DFT results

- bare Mo(110) versus amorphous SiO2 with 4.1 OH per nm², initial uptake of MoO2Br2 after the inhibitor aniline (100 Pa; a layer with a one-molecule gap in each cell wherever it stays), precursor at 10 Pa: transition-state theory on optB88-vdW//r2SCAN+rVV10 (no better than guessing on published processes) (remark: r2SCAN+rVV10 missed its lab check on sticking probabilities; first steps on ideal surfaces, not a film's selectivity; one patch of a glass that a learned potential made; the limits are for a further step that takes 1 s or no time; the slab has a lower form; this approach missed its lab check on selectivity; uptake on Mo(110) may be too high) lower limit of log10 of the uptake rate on Mo(110) over that on SiO2 (250 °C) 2.3, lower limit of log10 of the uptake rate on Mo(110) over that on SiO2 (400 °C) 2.9, lower limit of log10 of the uptake rate on Mo(110) over that on SiO2 (550 °C) 3.2, upper limit of log10 of the uptake rate on Mo(110) over that on SiO2 (250 °C) 5.2, upper limit of log10 of the uptake rate on Mo(110) over that on SiO2 (400 °C) 5.1, upper limit of log10 of the uptake rate on Mo(110) over that on SiO2 (550 °C) 5.1